{"formula": "HfWMo2Si8", "sg": "Cmmm", "case": "neutral Si vacancy (next to 1 Hf, 4 Mo and 5 Si), 24-atom cell, from the pure elements", "xc": "r2SCAN meta-GGA", "ΔE_f [eV]": 2.73}
{"formula": "Pb2Cd2SnSe5", "sg": "C2/m", "case": "neutral interstitial hydrogen, 30-atom cell, chemical potentials of the pure elements", "xc": "WC", "remark": "doubtful: it includes the strain energy of another functional's geometry", "ΔE_f [eV]": 1.16}
{"formula": "CdS", "sg": "R3m", "case": "neutral S vacancy (site 5 of 5), 40-atom cell, S-rich", "xc": "HSE06 hybrid DFT", "ΔE_f [eV]": 3.18}
{"formula": "LiF2H", "sg": "P63/mmc", "case": "neutral vacancy on the lithium sublattice, 32-atom cell, chemical potentials of the pure elements", "xc": "PET-OMat-S+D3(BJ) (machine-learned potential)", "ΔE_f [eV]": 6.69}
{"formula": "Ti6In2N", "sg": "P-3m1", "case": "neutral interstitial oxygen, 27-atom cell, chemical potentials of the pure elements", "xc": "SOGGA", "remark": "doubtful: it includes the strain energy of another functional's geometry", "ΔE_f [eV]": -3.76}
{"formula": "CsCdN3O6", "sg": "R3", "case": "neutral N interstitial, 33-atom cell, from the pure elements", "xc": "HSE06 hybrid DFT", "ΔE_f [eV]": 2.56}
{"formula": "VWMoRu", "sg": "F-43m", "case": "neutral Mo-on-W antisite, 32-atom cell, from the pure elements", "xc": "LAK", "remark": "doubtful: it includes the strain energy of another functional's geometry", "ΔE_f [eV]": 0.04}
{"formula": "Hf8CN7", "sg": "P2/m", "case": "neutral N vacancy (site 1 of 5), 32-atom cell, from the pure elements", "xc": "GGA-PBEsol", "ΔE_f [eV]": 3.35}